formula & symmetry & system & theory & remark & result \\
\hline
outward hopping of atomic H at the Mo(100) facet & - & adsorbed H at 10.1 nm⁻² (8/cell), least-bound atom only, rest left on the surface, outward from its best site 2.15–4.3 Å into the slab to its best site in the top 2.15 Å, tunnelling omitted & RPBE + harmonic transition-state theory on rescaled rev-vdW-DF2 geometries and vibrations & not checked against measurements & log₁₀ rate constant (s⁻¹) at 200 °C 11.2; log₁₀ rate constant (s⁻¹) at 300 °C 11.5; log₁₀ rate constant (s⁻¹) at 400 °C 11.8 \\
hydroxylated MgO(111), with 13.1 bridging OH per nm², after adsorbing 6.6 HCl per nm² & - & 0.92 nm² cell & r2SCAN+rVV10 & a rebuilt layer, which a real surface needn't reach & mean atoms-in-molecules (AIM) charge by Bader partitioning for added Cl with Mg coordination number 1 -0.83 e; mean Cl-Mg bond length for added Cl bonded to 1 Mg 2.308 Å \\
diamond-cubic Ge & Fd-3m, cubic & (Ga_Ge + S_Ge) complex, spin state with total moment 1 μB for defect charge 0 and 0 μB for defect charge -1 & DD-r2SCAN & it has rearranged away from the named sites; such values missed their lab check & vertical excitation energy from the defect level to the CBM, initial charge state -1 0.64 eV; vertical emission energy for recombination of a valence band hole with the defect in charge state -1 0.07 eV \\
reaction W((CH3)3CN)2(N(CH3)2)2(g) + 12 HCOOH(g) → W(s) + 24 CO(g) + 27 H2(g) + 2 N2(g) & - & - & r2SCAN+rVV10//rev-vdW-DF2 & this method missed its lab check, putting depositions too far uphill & electronic energy change of the reaction, ΔE 39.03 eV; Gibbs reaction energy at 200 °C, all gases at 1 bar each 6.28 eV; Gibbs reaction energy at 300 °C, all gases at 1 bar each 0.87 eV; Gibbs reaction energy at 400 °C, all gases at 1 bar each -4.58 eV \\
reaction N2H4* → 2 NH2* on Ru(0001) precovered with 1.3 chd per nm² & - & 1.59 nm² cell, chd: 1,3-cyclohexadiene & harmonic transition-state theory on optB88-vdW//rev-vdW-DF2 & the same calculation in rev-vdW-DF2 missed its lab check on clean surfaces' barriers; the search may have missed a lower arrangement of the layer & lg(k_fwd/s⁻¹) at 200 °C 11.7; lg(k_fwd/s⁻¹) at 300 °C 11.9; lg(k_fwd/s⁻¹) at 400 °C 12.2; log10 of the reverse rate constant in s⁻¹ at 300 °C, per site at unit coverages -4.8 \\
(110) CoF2 surface & - & reaction Co(hfac)* + F* → Co vacancy + CoF(hfac)(g) at a top Co atom (originally bonded to 5 F), A = 1.25 nm² per surface cell & HSE06-D3(BJ)//r2SCAN+rVV10 & not checked against measurements & desorption energy (E_des) of the etch product 3.94 eV \\
reaction Ir(C2H4)2(acac)* + O* → Ir(C2H4)2* + CH3C(O)2CHC(CH3)O* on Ir(111) precovered with 7.4 O per nm² & - & 1.61 nm² cell, acac: acetylacetonate & rev-vdW-DF2 & this method missed its lab check on clean surfaces' barriers; only an estimate, as no saddle converged & activation energy relative to the separately adsorbed reactants 2.28 eV \\
Al(C2H5)3–I bond-breaking step Al(C2H5)3I* → Al(C2H5)3* + I* on Al-terminated D023-ZrAl3(110) & - & - & optB88-vdW//rev-vdW-DF2 & this method puts whole depositions too far uphill & ΔE_r (each adsorbed species calculated separately) -0.39 eV \\
reaction Si2H6* → 2 SiH3* on Si-terminated NbSi2(10-12) precovered with 5.2 I per nm² & - & lateral cell area: 1.53 nm² & harmonic transition-state theory on rev-vdW-DF2 & this method missed its lab check on clean surfaces' barriers; the layer rearranges into a higher form than its reference, and a lower one may exist; any barrier to entering the layer is left out; no saddle, and the path may rise further & log10 of the reactive sticking probability at 300 °C, assuming no blocking by the layer -14.8 \\
SiO2 on Si3N4 & - & added Sb atom (bonded to 3 N at 2.06 to 2.18 Å; 6.6 Å into the amorphous Si3N4 from the interface) at a Si dangling bond (backed by three N) with Sb in place of the Si (charge 0; 6.6 Å into the amorphous Si3N4 from the interface) in a stack & r2SCAN ΔSCF on HSE06 geometries & atoms' shifts narrowly missed their lab check; one small model of the interface & Sb 3d binding-energy shift from gaseous SbH3, with the solid referenced to the VBM of amorphous Si3N4 and the gas to the vacuum level -6.89 eV \\
amorphous SiO2 surface carrying 4.1 × 10¹⁴ OH/cm² & - & band of the Si-O stretch of OH bonded to Si (mixed with the bend of OH bonded to Si; motion of the slab's own bonds; the highest in wavenumber of 3 such; one mode per cell) at the reacting site after the step O-H* + SiMe3Cl → O-SiMe3* + HCl, A_cell = 1.5 nm² & GGA-PBEsol & not checked against measurements; one small patch, and a learned potential made the glass; the product may have lower forms & infrared band strength per cell for out-of-plane polarisation 2.8 km/mol \\
BiSbTe3 & P2/m, monoclinic & vanadium dopant on an antimony site, atomically ordered alloy, each species in equilibrium with its pure elemental phase & r2SCAN+rVV10 with HSE06 band edges & an unsure finite-size correction; not checked against measurements & formation energy with the Fermi level at midgap -0.76 eV; preferred defect charge q with the electron chemical potential at mid-gap -1 e \\
monoclinic HfO2 & P21/c & In on Hf's site next to Zr on Hf's site, charge +1, spin 1, about C1 symmetry, nucleus: In with 6 O at 2.08 to 2.33 Å, part of the defect, 2.2 Å from the atom with the most spin & r2SCAN on HSE06 geometries & the isotropic part lacks core polarization & A_iso(¹¹⁵In) -105 MHz; anisotropic ¹¹⁵In hyperfine interaction constant b (A∥ = a + 2b) 1.53 MHz \\
interstitial H near the interface of HfO2 on GaAs(110) & - & 1.7 Å into the amorphous HfO2 from interface 2, the lower (110) face of GaAs against HfO2, bonded to 1 O at charge +1, bonded to 1 Ga + 1 Hf at charge -1 & r2SCAN meta-GGA & one site in one model; shallow levels aren't counted; its depth differs with its charge & lowest-energy charge state with the Fermi level at the GaAs valence band edge 1 e; stable charge state at the CBM of GaAs -1 e \\
alpha-Al2O3 & - & Sc_Al, spin state with total moment 0 μB for defect charge 0 and 1 μB for defect charge -1 & HSE06 hybrid DFT & such values missed their lab check & Franck–Condon relaxation energy in charge state 0 after a vertical transition from charge state -1 1.14 eV; S (q = 0, from the q = -1 geometry) 13; effective phonon frequency ħΩ for charge state 0 in the 0/-1 configuration coordinate diagram 76 meV; effective phonon frequency ħΩ for charge state -1 in the 0/-1 configuration coordinate diagram 74 meV; PL FWHM (0 K, hole capture, initial charge -1) 0.74 eV \\
reaction Cu(hfac)(vtms)* + H* → Cu(vtms)* + Hhfac* on Al-terminated θ-CuAl2(001) precovered with 13.7 H per nm² & - & 1.83 nm² cell, Hhfac: hexafluoroacetylacetone (enol), hfac: hexafluoroacetylacetonate, vtms: vinyltrimethylsilane, SiC5H12 & rev-vdW-DF2 & the surface itself rearranges; the layer rearranges into a higher form than its reference, and a lower one may exist; may include a further rebuilding of the surface & length of the breaking Cu-O bond in the transition state 2.98 Å; forming O-H bond distance at the TS 1.29 Å; abs(ν_imag) at the TS, rigid slab 1301 cm-1; net QTAIM charge on the adsorbate in the transition state -3.11 e; zero-point energy contribution to the forward activation barrier -0.05 eV \\